Formula & Method & Remark & Result \\
\hline
Fm-3m BaO(100) on I4/mmm Rb2CaH4(001) & r²SCAN+rVV10 & - & interfacial work of separation 0.267 J m-2; minimum interfacial distance 2.93 Å; interface dipole potential 0.150 eV \\
KAgO (110) [I4/mmm] with a barium tungstate (101) [I41/a] overlayer & r²SCAN+rVV10 & - & interfacial work of separation 0.657 J m-2; minimum interfacial distance 2.66 Å; interface dipole potential -0.256 eV \\
tantalum(V) nitride (110) [Cmcm] with an yttrium tantalate (001) [P2/c] overlayer & r²SCAN+rVV10 & - & interfacial work of separation 1.49 J m-2; minimum interfacial distance 2.12 Å; interface dipole potential -0.548 eV \\
aluminum nitride (10-10) [P63mc] with a dihafnium silicide (101) [I4/mcm] overlayer & r²SCAN+rVV10 & this method failed a lab check: work of separation & interfacial work of separation 2.84 J m-2 \\
Pnma MoO3(100) on P42/mnm TiO2(110) & r²SCAN+rVV10 & - & interfacial work of separation 0.204 J m-2; minimum interfacial distance 2.59 Å; interface dipole potential 0.0337 eV \\
molybdenum trioxide (100) [Pnma] with a Nb3Te4 (11-20) [P63/m] overlayer & r²SCAN+rVV10 & this method failed a lab check: work of separation & interfacial work of separation 0.762 J m-2 \\
RbErS2 (0001) [R-3m] with a strontium fluoride (111) [Fm-3m] overlayer & r²SCAN+rVV10 & - & interfacial work of separation 0.197 J m-2; minimum interfacial distance 3.03 Å; interface dipole potential 0.317 eV \\
gallium phosphide (110) [F-43m] with a copper indium sulfide (110) [I-42d] overlayer & r²SCAN+rVV10 & - & interfacial work of separation 1.68 J m-2; minimum interfacial distance 2.23 Å; interface dipole potential -0.00354 eV \\
copper germanium selenide (010) [Cc] with a sodium chloride (110) [Fm-3m] overlayer & r²SCAN+rVV10 & - & interfacial work of separation 0.512 J m-2; minimum interfacial distance 2.52 Å; interface dipole potential -1.23 eV \\
Ag2GeS3 (110) [Cmc21] with a tin dioxide (110) [P42/mnm] overlayer, fit 2 & r²SCAN+rVV10 & - & interfacial work of separation 1.06 J m-2; minimum interfacial distance 1.87 Å; interface dipole potential 0.223 eV \\
GST124 (0001) [R-3m] with a lead fluoride (111) [Fm-3m] overlayer & r²SCAN+rVV10 & - & interfacial work of separation 0.347 J m-2; minimum interfacial distance 3.60 Å; interface dipole potential 0.0455 eV \\
KPrS2 (10-14) [R-3m] with a sodium telluride (110) [Fm-3m] overlayer & r²SCAN+rVV10 & - & interfacial work of separation 0.377 J m-2; minimum interfacial distance 2.76 Å; interface dipole potential 0.197 eV \\
silicon nitride (11-20) [P63/m] with a titanium dioxide (110) [P42/mnm] overlayer & r²SCAN+rVV10 & - & interfacial work of separation 2.18 J m-2; minimum interfacial distance 1.65 Å; interface dipole potential -1.45 eV \\
tellurium (10-10) [P3121] with a sodium fluoride (100) [Fm-3m] overlayer & r²SCAN+rVV10 & - & interfacial work of separation 0.188 J m-2; minimum interfacial distance 3.23 Å; interface dipole potential -0.268 eV \\
Fm-3m MgO(100) on I4/mmm Sm2O2Te(103) & r²SCAN+rVV10 & - & interfacial work of separation 0.729 J m-2; minimum interfacial distance 2.06 Å; interface dipole potential -0.865 eV \\
magnesium antimonide (0001) [P-3m1] with a gold (111) [Fm-3m] overlayer & r²SCAN+rVV10 & this method failed a lab check: work of separation & interfacial work of separation 1.63 J m-2 \\